[SOGGA] triclinic TlHgF₆ [P1̄] (remark: doubtful: it includes the strain energy of another functional's geometry): formation energy from the elements = -1.38 eV atom⁻¹
[HSE06+D3(BJ)] triclinic Nb₃Te₂Se₄ [P1]: formation energy from the elements = -0.81 eV atom⁻¹
[DFT-PBEsol] monoclinic Sn₂In₅ [C2/m]: formation energy from the elements = 0.00 eV atom⁻¹
[rVV10] Hf2S3Se [P21/m], sheet, 1 layer: formation energy from the elements = -1.50 eV atom⁻¹
[DFT (LDA)] alpha-cristobalite GeO2 [P41212]: formation energy from the elements = -1.88 eV atom⁻¹; vs measured: GeO2 (hexagonal, P3121): formation enthalpy -558.35 kJ/mol (298 K)
[DFT-PBEsol] tetragonal IrFeCaP₂ [I4̄m2]: formation energy from the elements = -0.90 eV atom⁻¹
[r²SCAN+rVV10] SrMg2P2O8 [P-3]: formation energy from the elements = -2.96 eV atom⁻¹
[DFT-r2SCAN] Ca2Rh [I4/mcm]: formation energy from the elements = -0.33 eV atom⁻¹
[vdW-DF3-opt1] hexagonal In₃Au₂PtY₃ [P6̄2m] (remark: doubtful: it includes the strain energy of another functional's geometry): formation energy from the elements = -0.90 eV atom⁻¹
[DFT-PBEsol] 211 MAX phase AlTa₂C: formation energy from the elements = -0.59 eV atom⁻¹
[BEEF-vdW] CuIn4AlSe8 [P-42m]: formation energy from the elements = -0.56 eV atom⁻¹
[r²SCAN+D4] monoclinic Ga₃Tl₃Se₄Te₂ [Cm] (remark: doubtful: it includes the strain energy of another functional's geometry): formation energy from the elements = -0.39 eV atom⁻¹
[DFT-r2SCAN] monoclinic Bi₂Ba₅O₂ [C2/m]: formation energy from the elements = -1.88 eV atom⁻¹
[DFT-r2SCAN] Ta4NbC4 [I4/m]: formation energy from the elements = -0.75 eV atom⁻¹
[DFT-HSE06] YGeS [I4/mmm] (remark: doubtful: it includes the strain energy of another functional's geometry): formation energy from the elements = -1.48 eV atom⁻¹
[DFT-HSE06] rhombohedral ferric sulfide [R3̄c] (remark: doubtful: it includes the strain energy of another functional's geometry): formation energy from the elements = -0.10 eV atom⁻¹
[r²SCAN+rVV10+SOC] orthorhombic Ru₆WTi₂Ta₃ [Imm2] (remark: doubtful: it includes the strain energy of another functional's geometry): formation energy from the elements = -0.45 eV atom⁻¹
[SevenNet-l3i5 (machine-learned potential)] rhombohedral KCsO₈BrCl [R3m]: formation energy from the elements = -0.53 eV atom⁻¹
[DFT-PBEsol] monoclinic HfBa₂Se₄ [P2₁/m]: formation energy from the elements = -1.71 eV atom⁻¹
[DFT (LDA)] Al5Sb3Se3 [Pmm2] (remark: doubtful: it includes the strain energy of another functional's geometry): formation energy from the elements = -0.44 eV atom⁻¹
[SevenNet-l3i5 (machine-learned potential)] Pb5STe4 [Immm]: formation energy from the elements = -0.42 eV atom⁻¹
[PET-OMAD-S (machine-learned potential)] monoclinic Zn₃Hg₂SeS₃Te [Pm]: formation energy from the elements = -0.43 eV atom⁻¹
[PET-OMAD-S (machine-learned potential)] La2PtSi [P21/m]: formation energy from the elements = -1.00 eV atom⁻¹
[DFT-PBEsol] tetragonal In₂ZnTi [P4/mmm]: formation energy from the elements = -0.16 eV atom⁻¹
[DFT-r2SCAN] Sr4IrO6 [R-3c]: formation energy from the elements = -2.52 eV atom⁻¹
[PET-MAD-S 1.6 (machine-learned potential)] cubic In₄Cd₃ZnLa₄Mg₄ [P4̄3m]: formation energy from the elements = -0.43 eV atom⁻¹
[DFT (LDA)] monoclinic TiHf₂C₂ [C2/m] (remark: doubtful: it includes the strain energy of another functional's geometry): formation energy from the elements = -0.81 eV atom⁻¹
[DFT-r2SCAN] orthorhombic SiSn [Pnnm]: formation energy from the elements = 0.12 eV atom⁻¹
[AM05] orthorhombic MoW₆ [Fmmm] (remark: doubtful: it includes the strain energy of another functional's geometry): formation energy from the elements = 0.01 eV atom⁻¹
[DFT-r2SCAN] cubic SnIn₃Ni₂ [Pn3̄m]: formation energy from the elements = -0.19 eV atom⁻¹
[r²SCAN+SOC] Mg3PtAl3Ge2 [P-62m]: formation energy from the elements = -0.50 eV atom⁻¹
[SevenNet-l3i5 (machine-learned potential)] orthorhombic Cu₄Ni₃CoMo₂Nb₆ [Fmm2] (remark: doubtful: it relaxed to a cell whose proportions differ from the given one's by over 8%): formation energy from the elements = -0.02 eV atom⁻¹